First-principles data

| Compound | System | Method | Remark | C_Q (e²qQ/h) of ¹⁷O [MHz] |
|---|---|---|---|---|
| amorphous InGaZnO4 with a low mass density of 5.24 g cm⁻³ | O atom (bonded to 2 In and 1 Ga; 3.58 Å from the defect) at interstitial H (charge +1; as a hydroxyl; nearest metals In at 2.6 Å, In at 2.6 Å, In at 2.9 Å, Ga at 3.1 Å and In at 3.1 Å) | HSE06 on r2SCAN geometries | such values missed their lab check; a learned potential made the glass | 3.03 |